Computed values

compound; symmetry; system; theory; remark; result
tetragonal Ba1 Bi1 F1 S2(101) slab; P4/nmm, no. 129; 11.8 Å thick; PET-MAD-S 1.6+D3(BJ) (machine-learned potential); -; surface energy 0.67 J/m²
TiMo3Ga2C2; P3m1; Nb substituting for Mo (site 2 of 3), 1 in 12; PBEsol; -; "lattice constant a 3.034 Å; lattice constant c 13.12 Å; mean distance from the doped site to its 3 nearest neighbours 2.142 Å; change in volume per atom 0.580 %"
hexagonal As1 La1 N1 Zn1; P63mc, no. 186; neutral nitrogen monovacancy (V_N), supercell of 32 atoms; N12; -; density of states within about 0.4 eV of the Fermi level 0.651 states/eV per atom
tetragonal B1 Ga1 Na2 O4; I-4, no. 82; -; PBEsol; -; "hole mass (harmonic mean over directions) 2.686 m_e; shear modulus (Hill average) 48.88 GPa; Young's modulus (Hill average) 126.5 GPa; elastic constant C11 214.7 GPa; elastic constant C12 47.86 GPa; elastic constant C13 85.18 GPa"
monoclinic ordered Cd0.8Hg0.2Se0.2Te0.8(010) slab; Cm, no. 8; 9.1 Å thick; HSE06; -; theoretical smallest direct gap 1.965 eV
rhombohedral Au3 Rb1 Si1(11-20) slab; R3m, no. 160; 10.2 Å thick; TASK; -; ionization potential 3.31 eV
triclinic Br6 Cs1 Li2 Y1; P1, no. 1; zinc-on-lithium substitution (Zn_Li) (site 2 of 2), 1 in every 6 substituted; HSE06; -; "lattice constant a 7.317 Å; lattice constant b 7.768 Å; lattice constant c 8.085 Å; mean distance from the doped site to its 4 nearest neighbours 2.789 Å; change in volume per atom 2.204 %"
tetragonal Cr1 Ta3; P4/mmm, no. 123; -; BLYP; -; density of states within about 0.4 eV of the Fermi level 1.170 states/eV per atom
hexagonal Ag1 Bi1 Yb1; P63mc, no. 186; indium-on-bismuth substitution (In_Bi), 1 in every 12 substituted; r2SCAN; -; "lattice constant a 4.820 Å; lattice constant c 7.738 Å; mean distance from the doped site to its 10 nearest neighbours 3.115 Å; change in volume per atom -0.424 %"
rhombohedral Cl6 In1 Na3; R3, no. 146; -; PBEsol; -; "theoretical widest gap near the Fermi level 3.671 eV; theoretical gap between filled and empty levels 3.671 eV"
trigonal Cl6 Mn1 Rb1 V1(11-20) slab; P312, no. 149; 9.5 Å thick; HSE06; doubtful: the cells may differ in a second way, such as a distortion that only some of them made, so their differences needn't come from the stated change; electron affinity 5.13 eV
CuInSn; R-3m; (11-20) surface, 4.5 Å film; PBEsol; doubtful; density of states within about 0.2 eV of the Fermi level 0.454 states/eV per atom
CuSi2P3; Cm; -; PBEsol; -; "shear modulus (Hill average) 56.29 GPa; Young's modulus (Hill average) 143.3 GPa; Poisson's ratio (Hill average) 0.273; longitudinal speed of sound in a polycrystal 7.362 km/s; transverse speed of sound in a polycrystal 4.112 km/s; elastic Debye temperature 523.2 K"
tetragonal Nb1 Sn1 Ta1; I4mm, no. 107; -; SevenNet-l3i5 (machine-learned potential); -; volume 19.4 Å³ per atom
tetragonal Br5 Cl1 Rb2 W1; I4mm, no. 107; neutral bromine monovacancy (V_Br) (site 1 of 2), vs. pure elements, 36 atoms/cell; r²SCAN+SOC; doubtful: a missing or small moment may come from starting with too little spin, or none; defect formation energy 2.63 eV
Mg6Y3ScCo4; Cm; -; PBEsol; -; volume 20.4 Å³ per atom
La2VPt3Si4; P-4m2; neutral Pt interstitial, 30-atom cell; r2SCAN; doubtful; largest shift of a host atom 1.950 Å
CaCo3B2; P6/mmm; -; r²SCAN+rVV10; -; density of states within about 0.4 eV of the Fermi level 0.370 states/eV per atom
CsHg2GaTe4; I222; -; PBEsol; -; "theoretical widest gap near the Fermi level 1.076 eV; theoretical gap between filled and empty levels 1.076 eV"
cubic Ag1 In1 La1 Sr1(110) slab; F-43m, no. 216; 11.0 Å thick; SevenNet-l3i5 (machine-learned potential); -; surface energy 0.39 J/m²
tetragonal Al2 Co1 Ni2(001) slab; I4/mmm, no. 139; 21.5 Å thick; LDA; -; density of states within about 0.2 eV of the Fermi level 0.561 states/eV per atom
V6MnRu; Amm2; neutral V-on-Mn antisite, 32-atom cell; HSE06; -; density of states within about 0.4 eV of the Fermi level 0.730 states/eV per atom
TiNbGa6; P4/mmm; neutral Ti-on-Ga antisite (next to 8 Ga and 4 Ti), 32-atom cell, from the pure elements; PET-OMat-S (machine-learned potential); -; defect formation energy -0.04 eV
LN-type zinc metastannate; -; beryllium-on-tin substitution (Be_Sn), 1 in every 8 substituted; N12; -; "net spin moment of the cell 1.999 μB; largest spin moment on one atom 0.305 μB"
orthorhombic Cu2 La3 Sn2(100) slab; Immm, no. 71; 6.6 Å thick; PBEsol; -; "density of states within about 0.2 eV of the Fermi level 1.398 states/eV per atom; largest spin moment on one atom 0.088 μB"
hexagonal Br1 La5 Sn3; P63/mcm, no. 193; neutral antisite tin on the bromine sublattice (Sn_Br), vs. pure elements, 36 atoms/cell; HSE06; doubtful: it includes the strain energy of another functional's geometry; defect formation energy 2.75 eV
cubic As1 Ba1 Cu1(001) slab; P213, no. 198; 16.5 Å thick; mTASK; -; ionization potential 2.28 eV
tetragonal ordered ZnSn0.5Si0.5P2; I-4, no. 82; germanium-on-phosphorus substitution (Ge_P), 1 in every 16 substituted; r2SCAN; -; "lattice constant a 5.504 Å; lattice constant c 11.02 Å; mean distance from the doped site to its 4 nearest neighbours 2.464 Å; change in volume per atom 0.791 %"
Cd5Hg7S10Se2; Pm; -; Stillinger-Weber (force field); -; "shear modulus (Hill average) 29.33 GPa; Young's modulus (Hill average) 76.15 GPa; highest zone-centre vibration of the computed cell 363.4 cm⁻¹; energy of mixing from Cd6S5Se and Hg6S5Se in the R3m structure 0.176 meV/atom; Poisson's ratio (Hill average) 0.298; longitudinal speed of sound in a polycrystal 3.919 km/s"
tetragonal Ba5 Mg1 Sr4(110) slab; P4/mmm, no. 123; 12.3 Å thick; HISS; -; theoretical band gap 0.00 eV
KNaHg2Br6; R-3; neutral Hg vacancy, 40-atom cell; HISS; -; "theoretical widest gap near the Fermi level 3.047 eV; net spin moment of the cell 2 μB; largest spin moment on one atom 0.163 μB"
tetragonal Al2 Co1 Ni2 Pt1; P4mm, no. 99; -; PBEsol; -; lowest optical phonon at the zone centre (negative if imaginary) 115.4 cm⁻¹